Simulation summary

* CdHgTe4Zn2 (space group Cm, #8): PET-OMat-S (machine-learned potential) E_f -0.38 eV per atom
* Hg4SSeTe2 (space group P2/m, #10): MACE-MPA-0 (machine-learned potential) E_f -0.02 eV per atom
* MoS3Se5W3 (space group P3m1, #156): PBE+D3(BJ) E_f -0.72 eV per atom
* CaO6Sc2Sn (space group R3, #146): SevenNet-l3i5 (machine-learned potential) E_f -2.87 eV per atom
* CdS4Sc2 (space group Ama2, #40): DFT-LDA E_f -1.49 eV per atom
* ordered Sn0.4Ge0.3Si0.3 (space group R3m, #160): DFT (PBE) E_f 0.15 eV per atom
* CdP2Ru (space group R3m, #160): vdW-DF E_f 0.03 eV per atom
* sodium calcium orthosilicate (Na2CaSiO4) (space group I-42m, #121): SevenNet-0 (machine-learned potential) E_f -2.45 eV per atom